SiGeO4 in I41md by DFT (LDA) => E_form -2.60 eV/atom
Ti-Co-Ni-Al compound TiCoNiAl in Pmmm by revPBE => E_form -0.49 eV/atom
KScRu2O6 in P4/mmm by DFT-r2SCAN (remark: doubtful: it includes the strain energy of another functional's geometry) => E_form -1.69 eV/atom
Sc2CuSiN4 in P-6m2 by DFT-PBE => E_form -0.69 eV/atom
Al3B3N4Sb2 in Amm2 by r²SCAN+D3(BJ) (remark: doubtful: it includes the strain energy of another functional's geometry) => E_form -0.19 eV/atom
chromium bismuth molybdenum antimonide CrBiMoSb3 in Pm by DFT-r2SCAN (remark: doubtful: it includes the strain energy of another functional's geometry) => E_form 0.13 eV/atom
B2NAs in Cmm2 by DFT (LDA) (remark: doubtful: it includes the strain energy of another functional's geometry) => E_form 0.00 eV/atom
spinel MnIn2O4 by DFT-r2SCAN (remark: doubtful: it includes the strain energy of another functional's geometry) => E_form -1.89 eV/atom
lithium zinc tin sulfide Li2ZnSnS4 in I-42m by DFT-PBE => E_form -0.91 eV/atom
indium scandium nitride InSc2N3 in Immm by DFT-PBE (remark: doubtful: it includes the strain energy of another functional's geometry) => E_form -1.13 eV/atom
yttrium indium nitride YInN2 in P4/mmm by PET-OMAD-S (machine-learned potential) => E_form -0.82 eV/atom
Sn2Sb2O7 in P21/c by revPBE (remark: doubtful: it includes the strain energy of another functional's geometry) => E_form -1.07 eV/atom
copper cadmium lead oxide CuCdPb2O4 in P4mm by MACE-MPA-0 (machine-learned potential) (remark: doubtful: it includes the strain energy of another functional's geometry) => E_form -0.96 eV/atom
lanthanum yttrium aluminum oxide LaYAl2O6 in R32 by LAK (remark: doubtful: it includes the strain energy of another functional's geometry) => E_form -3.63 eV/atom
palladium sulfide PdS2 in P-3m1 by r²SCAN+rVV10 (remark: doubtful: it includes the strain energy of another functional's geometry) => E_form -0.31 eV/atom; vs lab value: PdS2 (Pbca): formation enthalpy -18.7 kcal/mol (298 K)
GaBP2 in P-4m2 by DFT-PBE => E_form -0.19 eV/atom